Computed values

SrRh2Sn2 in I4/mmm, constrained to the SrAg2Sn2 lattice | HSE06 | calculated band gap: 0.00 eV
ordered In0.8Ga0.2Sb in Imm2 | HSE06 | calculated band gap: 0.28 eV [observed: In0.8Ga0.2Sb (alloy, F-43m): band gap 0.23 eV (polycrystal, 300 K, electrical and optical)]